Formula & Case & Method & Remark & Local s spin magnetization inside the PAW sphere [electrons] & p-electron spin moment of the atom within its PAW sphere [electrons] \\
\hline
non-crystalline InGaZnO4 formed by cooling at 3 kelvin per picosecond & O atom (neighbours Zn at 1.99 Å (which has 4 O), In at 2.17 Å (6 O), In at 2.25 Å (6 O), In at 2.27 Å (6 O); 2.47 Å from the defect) at interstitial H (charge 0; as H on metal; nearest metals Zn at 1.8 Å, Zn at 1.9 Å, In at 2.5 Å, Ga at 2.8 Å and Zn at 3.4 Å) & LAK on r2SCAN geometries & a learned potential made the glass; the structure isn't a minimum in HSE06; this form is never the stable one in HSE06 & 0.003 & 0.072 \\